Simulation summary

| crystal | symmetry | case | method | remark | result |
|---|---|---|---|---|---|
| TiPdAl | P63/mmc | - | MACE-MPA-0 (machine-learned potential) | - | volume 15.4 Å³/atom |
| Cd$_{2}$Ag$_{3}$CuSi$_{2}$Te$_{8}$ | C2 | - | HSE | - | mean distance from Cu to its 4 nearest neighbours 2.619 Å; mean distance from Ag to its 4 nearest neighbours 2.774 Å |
| CuAg$_{2}$PSe$_{4}$ | I$\bar{4}$ | - | PBEsol+U | - | calculated widest gap near the Fermi level 0.351 eV; calculated gap between filled and empty levels 0.351 eV |
| SrCa3SiGe | Pm, no. 6 | - | DFT-LDA | doubtful: it includes the strain energy of another functional's geometry | energy of mixing from SrCa3Ge2 and SrCa3Si2 in the Pmc21 structure -0.197 meV/atom |
| CdMgS$_{2}$ | Pna2$_{1}$ | (100) slab, 10.6 Å slab | HSE | - | surface energy 0.47 J/m2 |
| Cu$_{4}$ScP$_{2}$ | R$\bar{3}$m | (11$\bar{2}$0) slab, 7.8 Å slab | r²SCAN | - | density of states within about 0.2 eV of the Fermi level 0.202 states/eV per atom |
| TaTiGe | I4/mmm | v$_{\mathrm{Ti}}^{0}$, 30-atom supercell, elemental reference states | r2SCAN+SOC | doubtful: it includes the strain energy of another functional's geometry | defect formation energy 3.53 eV |
| AlPd$_{2}$ | Pnma | (001) slab, 3.9 Å slab | HSE | - | calculated band gap 0.00 eV |